OH/H-terminated Si(100)-(2×1) (one of each per dimer, all OH on the same side of the dimer row), gain peak (mostly the N-C stretch of CH2 bonded to C and N) in the infrared difference spectrum (after less before, reacting groups only, field normal to the surface, 20 cm-1 line width) of the step O-H* + Hf(NEtMe)4 → O-Hf(NEtMe)3* + HNEtMe, 1.2 nm² surface cell
functional: r2SCAN+rVV10
remark: not checked against measurements; the product may have lower forms
infrared intensity gained (per cell, as that of one line of the same height): 24 km/mol

α-cristobalite SiO2(101) with 4.9 single silanols per nm², gain peak (mostly the O-H stretch of hydrogen-bonded OH bonded to Si) in the infrared difference spectrum (after less before, reacting groups only, field normal to the surface, 20 cm-1 line width) of the step Hf-O-H* + Hf(NMe2)4 → Hf-O-Hf(NMe2)3* + HNMe2 (earlier: HfCl4 binds at O-H and loses Cl as HCl, then H2O replaces the grafted group's Cl with OH, releasing HCl (three times)), 1.6 nm² cell
functional: r2SCAN+rVV10
remark: not checked against measurements; the product may have lower forms
infrared intensity gained (per cell, as that of one line of the same height): 1200 km/mol

(0001)-oriented β-Si3N4 with 6.0 NH2 and 6.0 NH surface species per nm², gain peak (mostly the N-H stretch of hydrogen-bonded NH2 bonded to Si; the higher in wavenumber of 2 such) in the infrared difference spectrum (after less before, reacting groups only, field normal to the surface, 20 cm-1 line width) of the step N-Hf(NH2)(NMe2)2* + NH3 → N-Hf(NH2)2(NMe2)* + HNMe2 (earlier: Hf(NMe2)4 binds at N-H and loses NMe2 as HNMe2, then NH3 replaces the grafted group's NMe2 with NH2, releasing HNMe2), 1.5 nm² surface cell
functional: r2SCAN+rVV10
remark: not checked against measurements; the product may have lower forms
infrared intensity gained (per cell, as that of one line of the same height): 5.9 km/mol

Ru(0001)-(2×2)-O (hcp hollow, 1/4 ML), gain peak (mostly the symmetric C-H stretch of CH3 bonded to In) in the infrared difference spectrum (after less before, reacting groups only, field normal to the surface, 20 cm-1 line width) of the step InMe3 → InMe2* + Me*, 1.0 nm² surface cell
functional: r2SCAN+rVV10
remark: not checked against measurements; the product may have lower forms
infrared intensity gained (per cell, as that of one line of the same height): 1.3 km/mol

HfO2(-111) (monoclinic, hydroxylated, terminal OH 2.3/nm², bridging OH 2.3/nm²), gain peak (mostly the C-H stretch of CH bonded to two C and Hf; the lower in wavenumber of 2 such) in the infrared difference spectrum (after less before, reacting groups only, field normal to the surface, 20 cm-1 line width) of the step O-H* + HfCp2Cl2 → O-Hf(C5H5)2Cl* + HCl, 1.3 nm² surface cell
functional: r2SCAN+rVV10
remark: not checked against measurements; other bonds also changed, which the equation doesn't show; the product may have lower forms
infrared intensity gained (per cell, as that of one line of the same height): 13 km/mol

bare Mo(110) surface, gain peak (mostly the C-C stretch of C bonded to three C and Ru) in the infrared difference spectrum (after less before, reacting groups only, field normal to the surface, 20 cm-1 line width) of the step Ru(dmbd)(CO)3 → Ru(dmbd)(CO)2* + CO* (dmbd = 2,3-dimethylbutadiene), 1.1 nm² surface cell
functional: r2SCAN+rVV10
remark: not checked against measurements; the product may have lower forms
infrared intensity gained (per cell, as that of one line of the same height): 5.9 km/mol

OH/H-terminated Ge(100)-(2×1) (one of each per dimer, all OH on the same side of the dimer row), gain peak (mostly the antisymmetric C-H stretch of CH3 bonded to N; the lower in wavenumber of 2 such) in the infrared difference spectrum (after less before, reacting groups only, field normal to the surface, 20 cm-1 line width) of the step O-H* + Hf(NMe2)4 → O-Hf(NMe2)3* + HNMe2, 1.3 nm² surface cell
functional: r2SCAN+rVV10
remark: not checked against measurements; the product may have lower forms
infrared intensity gained (per cell, as that of one line of the same height): 42 km/mol